Computed values

crystal, system, functional, result
otherwise H-covered Si(001)-2×1, "reaction SiH2Cl* + H* → SiH2* + HCl(g) (elimination from an adsorbed fragment; the group's Cl leaves with the other site's H, and its Si atom bonds to that site) at neighbouring atoms of two dimers in one row (Ge-SiH2Cl and Ge-H), 2.36 nm² cell", r²SCAN+rVV10, length of the new Si-Ge bond in the product 2.45 Å
Ge(001)-2x1:H, "reaction SiCl2(g) + H* → SiHCl2* (insertion in a surface bond) at a surface Ge atom, 2.56 nm² slab cell", r²SCAN+rVV10, length of the new Si-Ge bond in the product 2.38 Å; length of the new Si-H bond in the product 1.48 Å